| Formula | System | Method | Remark | Result |
|---|---|---|---|---|
| c-In$_2$O$_3$ | Br at the O position, charge state +1 | r2SCAN | - | net Bader charge of one indium atom located 2.5 Å from the centre of the defect 1.85 e; 2-atom average of the In net atomic charge (Bader) at 2.6 Å from the defect center 1.87 e; net Bader charge of one indium atom located 2.7 Å from the centre of the defect 1.88 e; net Bader charge of one oxygen atom located 2.7 Å from the centre of the defect -1.28 e; net Bader charge of one oxygen atom located 2.9 Å from the centre of the defect -1.28 e; 2-atom average of the O net atomic charge (Bader) at 3.0 Å from the defect center -1.28 e |
| pair of neutral Ga and Te atoms in vacuum | zero of energy at infinitely separated atoms, lowest electronic state obtained | scalar-relativistic r2SCAN | not checked against measurements | pair interaction energy at an interatomic distance of 1.4 Å 28.50 eV; pair interaction energy at an interatomic distance of 1.5 Å 17.76 eV; pair interaction energy at an interatomic distance of 1.6 Å 10.51 eV; pair interaction energy at an interatomic distance of 1.8 Å 2.282 eV; pair interaction energy at an interatomic distance of 2 Å -1.318 eV; pair interaction energy at an interatomic distance of 2.2 Å -2.659 eV |